Computed values

| Formula | Space group | Case | Theory | Remark | Result | measured |
|---|---|---|---|---|---|---|
| Ta2N (ditantalum nitride) | P-3m1 | - | DFT-r2SCAN | - | near-Fermi-level density of states (DOS, window half-width ≈ 0.2 eV) 0.382 states/eV per atom; mean magnitude of the group velocity on the Fermi surface 6.617 10⁵ m/s | - |
| Sn3Ge4Si5 | P3m1 | neutral Si-on-Ge antisite (site 2 of 4), 36-atom cell, from the pure elements | DFT-PBE | - | defect formation enthalpy ΔH_f 0.09 eV | - |
| YZnPO | R-3m | (11-20)-oriented surface, 7.7 Å film | DFT-PBE | doubtful: it includes the strain energy of another functional's geometry | surface energy γ 1.02 J/m2 | - |
| Ti3WCN | Imm2 | - | PET-OMat-S (machine-learned potential) | - | Voigt–Reuss–Hill shear modulus 71.95 GPa; Young's modulus (Voigt–Reuss–Hill average) 191.2 GPa | - |
| IrPtSi2 | Pmn21 | - | vdW-DF-cx | - | near-Fermi-level density of states (DOS, window half-width ≈ 0.4 eV) 0.149 states/eV per atom | - |
| RbK2AuO | P4/mmm | - | DFT-PBE | - | heat of formation -0.71 eV/atom | - |
| SnPtS4 | C2/m | - | rSCAN | - | electron effective mass 0.40 mₑ | - |
| GeSiCSn | P3m1 | neutral Sn self-interstitial, 36-atom cell, from the pure elements | PBE+D3(BJ) | doubtful: it includes the strain energy of another functional's geometry | defect formation enthalpy ΔH_f 4.44 eV | - |
| Ti3CrN4 | P4/mmm | neutral Cr-on-Ti antisite (site 2 of 2), 32-atom cell | DFT-r2SCAN | - | average outward displacement of the defect's nearest neighbors -0.017 Å; max. displacement of host atoms 0.026 Å | - |
| Mo2SeTe3 | P3m1 | neutral Mo-on-Te antisite (site 3 of 3), 24-atom cell | rev-vdW-DF2 | - | average outward displacement of the defect's nearest neighbors -0.155 Å; max. displacement of host atoms 0.157 Å | - |
| 1T-SnSSe | - | P substituting for S, 1 in 9 | DFT (LDA) | doubtful: it includes the strain energy of another functional's geometry | substitution energy E_sub 1.78 eV | - |
| La4Hf2ZrO12 | R-3 | - | DFT-PBEsol | - | formation energy referenced to the R-3 phases of La4Zr3O12 and La4Hf3O12 1.777 meV per atom; hole effective mass (harmonic mean over directions) 1.099 mₑ | - |
| β-lead monoxide | - | Ag substituting for Pb, 1 in 16 | HSE06@PBE | - | calculated largest gap near E_F 1.654 eV; calculated HOMO-LUMO gap 1.091 eV; net spin magnetisation per cell 0.998 μB; largest on-site spin moment 0.320 μB | undoped PbO (massicot, Pbcm): band gap 2.8 eV |
| BaCd2Sb2 | P-3m1 | - | DFT-PBE | - | calculated E_gap 0.00 eV | - |
| BaSrCuO3 | Pmmn | (100)-oriented surface, 7.4 Å film | DFT-HSE06 | - | calculated E_gap 0.00 eV | - |
| Mn3Sn | P6_3/mmc | (0001)-oriented surface, 8.5 Å film | DFT-r2SCAN | - | total magnetic moment per atom 2.43 μB/atom | - |